Within DFT (PBEsol), interstitial carbon at the Σ3 (111)[1-10] symmetric tilt GB in RhAl (CsCl structure type) (1 solute atom per 0.61 nm²) (remark: not checked against measurements) is found to have a lowest segregation energy relative to an interstitial site in bulk RhAl (negative = favored) of -2.14 eV.